At the r²SCAN-D4//ωB97X-D3(BJ) level, the electron-induced ion-pair dissociation of gaseous SiF3(NH3) into NH3⁺ and SiF3⁻ (remark: not checked against measurements) shows a thermodynamic threshold energy at 0 K of 8.28 eV.
According to r²SCAN+rVV10, the band of the symmetric Si-O stretch of O bonded to two Si (mixed with the motion of the slab's own bonds; skeletal bend at Si bonded to C and three O; one mode per cell) at the reacting site after the step O-H* + SiPh(OMe)3 → O-SiPh(OMe)2* + MeOH on α-cristobalite SiO2(101) with 4.9 single silanols per nm² (1.6 nm² cell) (remark: not checked against measurements; the product may have lower forms; less sure, as it couples to atoms that were held) has an integrated IR absorption intensity per cell, polarised along the surface normal of 0.3 km/mol.
At the LC-ωPBE-D3(BJ)/SMD//B3LYP-D4 with no outer waters level, the aqueous equilibrium [In(HO2)(H2O)5]²⁺ + HO2⁻ ⇌ [In(HO2)2(H2O)5]⁺ (ligand, in any protonation state: peroxide) (remark: the same calculation in ωB97M-V/SMD missed its lab check; the method's mean absolute error on like measurements is 8.8 log units) shows a log10 of the association constant at 25 °C of 10.3.
According to ωB97M-V/SMD//B3LYP-D4 with 12 explicit outer waters, the binding of SO4²⁻ to [La(H2O)9]³⁺ in water to give [La(SO4)(H2O)7]⁺ and 2 H2O (ligand, in any protonation state: sulfate) (remark: this method missed its lab check; the method's mean absolute error on like measurements is 1.8 log units) has a log10 of the association constant at 25 °C of 2.1 and a standard reaction Gibbs energy at 25 °C of -11.8 kJ/mol.
According to ωB97X-D3(BJ), gaseous Ir(MeCp)(CO)2 (name: dicarbonyl(methylcyclopentadienyl)iridium) has a stockholder (Hirshfeld) charge on Ir of 0.04 e, a net charge on the methylcyclopentadienyl ligand from Hirshfeld population analysis of 0.06 e and a charge per CO ligand (Hirshfeld) of -0.05 e.
At the ωB97M-V//ωB97X-D3(BJ) level, the gas-phase electron–GeI4 collision process yielding the GeI3⁺ fragment ion, a neutral I atom and 2 free electrons (remark: not checked against measurements) shows a thermodynamic threshold energy at 0 K of 9.85 eV.
At the DFT (r2SCAN) level, a suspended (111)-oriented film, 1.12 nm in thickness, of CoSi2 (cobalt disilicide) (Fm-3m, cubic) (11 atomic planes thick, silicon outermost on each side, initially 1.53 Å from the silicon plane beneath, conduction along [10-1] at 300 K) (remark: not checked against measurements) shows a ballistic conductance per unit width at E − E_F = -0.2 eV of 11.2 G₀/nm, a ballistic conductance per unit width at E − E_F = -0.1 eV of 10.1 G₀/nm, a ballistic conductance per unit width at E − E_F = +0.1 eV of 10.2 G₀/nm and a ballistic conductance per unit width at E − E_F = +0.2 eV of 10.0 G₀/nm.
According to HSE06 on r²SCAN geometries, a Zn atom (neighbours O at 1.90, 1.91, 2.05 and 2.07 Å; nearest metal Ga at 2.81 Å; 2.26 Å from the defect) at an O vacancy (charge +1; the missing O was bonded to 1 Ga and 2 Zn; nearest metals Ga at 1.6 Å, Zn at 1.8 Å, Zn at 2.3 Å, Ga at 3.1 Å and Ga at 3.5 Å) in amorphous oxide of Ga and Zn in the atomic ratio 1:1 (remark: a learned potential made the glass; this form is never the stable one in HSE06) has a local s spin magnetization inside the PAW sphere of -0.002 electrons, a spin-up minus spin-down p occupancy of the atom's PAW sphere of -0.001 electrons and a d component of the site-projected spin magnetisation (PAW sphere) of 0.006 electrons.
At the rev-vdW-DF2 level, the Al(N(CH3)2)F fragment adsorbed on the (110) surface of IrAl terminated by both aluminum and iridium (remark: this method missed its lab check) shows a reaction energy of formation from solid aluminum and the gases CH4, NH3, HF and H2 of -2.22 eV.
According to rev-vdW-DF2, Ir(cyclo[C(CHCH3)CHCHCHCH]) adsorbed on Si-terminated IrSi(011) (axes b < a < c) has a closest Ir(ads)–Si(surf) contact of 2.35 Å, a shortest Ir-Ir bond length at the adsorbate/surface interface of 2.79 Å, a closest C(ads)–Si(surf) contact of 1.96 Å, a largest C-C bond length inside the adsorbate of 1.53 Å and a longest Ir–C bond in the adsorbed species of 2.38 Å.
At the r²SCAN+rVV10 level, the etch step (*Ge)SiF3 + F2(g) → *GeF + SiF4(g) (F2 breaking the last Si-Ge back bond; once the site has reacted with 2 F2) on Si0.5Ge0.5(100)(2×1) with one F per dimer atom (starting geometry around one Si atom: Si-F bonds of 1.56, 1.59 and 1.59 Å, Si-Ge bond of 2.36 Å, in a cell of 1.22 nm²) (remark: one random arrangement of the alloy) shows a zero-point correction to ΔE_r, non-interacting reactants to non-interacting products of 0.05 eV.
According to DFT (r2SCAN), interstitial H near the interface of SiO2 on Si0.75Ge0.25(001) strained to Si (6.8 Å into the Si0.75Ge0.25 from interface 2, bonded to 1 Ge + 1 Si at charge +1, bonded to 1 Si at charge -1) (remark: one site in one model; its depth differs with its charge; the same calculation in HSE06 missed its lab check) has a thermodynamic charge-state transition energy (+1/-1) from the valence band top of Si0.75Ge0.25 of 0.27 eV.
According to DFT (r2SCAN), decohesion between adjacent (311) planes in MgO (magnesia) (Fm-3m, cubic) (fracture surfaces ending in O and Mg layers respectively, originally 0.63 Å apart) has a cohesive stress at a rigid separation of 0.15 Å of 20.7 GPa, a cohesive stress at a rigid separation of 0.3 Å of 32.2 GPa, a cohesive stress at a rigid separation of 0.45 Å of 38.5 GPa, a cohesive stress at a rigid separation of 0.6 Å of 41.4 GPa, a cohesive stress at a rigid separation of 0.8 Å of 42.3 GPa and a cohesive stress at a rigid separation of 1.05 Å of 40.7 GPa.
According to DFT-PBEsol, the (21-34) twin boundary in WC-type MoP (remark: not checked against measurements) has a work of separation of 3.26 J/m^2.
According to rev-vdW-DF2, interstitial Pt inside the layer in free-standing monolayer 2H-WSe2 (remark: the same atoms are lower as another defect; such values missed their lab check) has a (+/0) defect level above the top of the valence band of -0.05 eV, a (+/0) defect level below the bottom of the conduction band of 1.65 eV, a CTL (+1/0) w.r.t. vacuum of -5.36 eV, a (0/-) defect level above the top of the valence band of 1.50 eV, a (0/-) defect level below the bottom of the conduction band of 0.10 eV and a CTL (0/-1) w.r.t. vacuum of -3.81 eV.
At the r²SCAN ΔSCF on r²SCAN+rVV10 geometries level, an O atom (bonded to Si and Ti of the surface; one of 2 alike) of reacted O3 (split into 3 × O (on Si and Ti)) on bare, unpassivated (001) surface of the C54 polymorph of TiSi2 (surface coverage 0.64 nm⁻²) (remark: its lab check passed, but had no case like this; the thin slab distorts; the surface is metastable, as it has a lower form; other products may be lower) shows an O 1s core-level binding energy (CLBE, Fermi-level reference, aligned to one measured peak) of 530.22 eV.
At the DFT (r2SCAN) level, chlorine at the Σ5 (310)[001] symmetric tilt grain boundary in bcc molybdenum (solute coverage of one atom per 0.78 nm²) (remark: only its sign was checked against measurements) shows a ΔW_sep per solute atom (Rice-Wang), solute at the most stable site of either fracture surface, negative for embrittlement of -4.77 eV and a change in work of separation per area, solute in the most favourable surface site on either side of the fracture of -0.97 J/m^2.
At the ωB97X-D3(BJ) level, gaseous Ta(GeH3)Cl4⁺ (doublet, rearranged, cation of: tetrachloro(germyl)tantalum) shows a stockholder (Hirshfeld) charge on Ta of 0.62 e, a minimum Hirshfeld charge on a single Cl atom of -0.08 e, a most positive Cl net atomic charge by Hirshfeld partitioning of 0.04 e, a Hirshfeld spin population ρ_spin(Ta) of 0.78, a minimum stockholder (Hirshfeld) spin population at an individual Cl atom of 0.01 and a highest Hirshfeld atomic spin density on any Cl atom of 0.10.
At the r²SCAN+rVV10 level, the reaction GeH4(g) → GeH3* + H* (dissociative adsorption) at the two atoms of one dimer (bare Si and bare Si) on clean Si(001)-2×1, with one As atom in the nearest like top site that isn't bonded to the site (2.36 nm² cell) shows a transition-state interatomic distance of the Ge–Si bond made in the reaction of 3.00 Å, a transition-state interatomic distance of the H–Si bond made in the reaction of 1.59 Å, a d(Ge–H) at the TS (bond cleaved) of 1.82 Å and a lower bound on ν‡ (imaginary mode, absolute value) of 228 cm⁻¹.
According to HSE06 on r²SCAN geometries, an O atom (bonded to 4 In; 3.66 Å from the defect) at an O vacancy holding one H (charge +1; as H on metal; the missing O was bonded to 4 In; nearest metals In at 2.0 Å, In at 2.4 Å, In at 2.5 Å, In at 2.6 Å and In at 3.2 Å) in amorphous In-Ga oxide (In:Ga = 3:1) (remark: such values missed their lab check; a learned potential made the glass) has a ¹⁷O quadrupolar coupling constant C_Q of -2.03 MHz.
According to HSE06 on r²SCAN geometries, Si3Ge (P-4m2) with In on 6.25% of the Ge sites (7.5×10²⁰ cm⁻³) (ordered alloy, periodic array of neutral dopants, at the undoped r2SCAN lattice, no spin-orbit coupling) (remark: not checked against measurements) has a VBM energy of the doped crystal relative to the pristine VBM, after alignment at the host cores of 0.201 eV, a spectral weight P_Km(k) of the valence band edge state of 90 %, a percentage contribution of indium to the valence band maximum (VBM) of 5.8 %, a CBM shift upon doping, with host-core alignment of 0.060 eV, a Bloch spectral weight of the CB edge of 97 % and a projection of the CBM state onto In of 3.0 %.
According to ωB97M-V//ωB97X-D3(BJ), gaseous SbF (name: antimony monofluoride) (remark: not checked against measurements) has a vertical IP of 8.63 eV, an AIE of 8.57 eV, a vertical EA of 1.22 eV, an EA (adiabatic) of 1.31 eV and an anion VDE of 1.37 eV.
At the r²SCAN-D4//ωB97X-D3(BJ) level, the gas-phase dissociative ionization e⁻ + C2HF3 → CF2=CH⁺ + F + 2 e⁻ (parent molecule: trifluoroethylene) (remark: a ground state's spin is unsure) shows a thermodynamic threshold energy at 0 K of 15.03 eV.
According to ωB97M-V/SMD//B3LYP-D4, the aqueous cleavage of the Al-O bond of Al(OH)F(H2O)-OAl(OH)2(H2O) (a cluster model of Al2O3) by HCl (3 further explicit waters, etchant at 1 mol/L, its parts already together, a path on which the metal first binds the new group) (remark: this method missed its lab check; includes the metal's uptake of water; the metal may hold too few waters; forms with a further bridge, which can be much lower, were left out) has a Gibbs energy change ΔG for forming the prereaction complex from the separated reactants at 25 °C of -69.5 kJ/mol, a ΔG‡(TS1) vs. separated reactants (Al–Cl formation, 25 °C) of -23.4 kJ/mol, a ΔG of the intermediate vs. separated reactants (bond intact, new ligand other than H2O on the metal, 25 °C) of -57.5 kJ/mol, a Gibbs free energy change ΔG on going from the separated reactants to the second TS (Al–O scission) at 25 °C of 4.5 kJ/mol and a product-complex free energy at 25 °C, referenced to the free reactants of -39.7 kJ/mol.